Simulation summary

formula	symmetry	system	method	result
In1 Sc2 Zr1	P4/mmm	-1% equibiaxial strain in (001)	r²SCAN	calculated electronic band gap 0.00 eV
Al1 Ga1 In1 Sb4 Y1	Pm	-	HSE06	calculated minimum direct band gap 0.924 eV; orientationally averaged effective hole mass (harmonic average) 0.715 m₀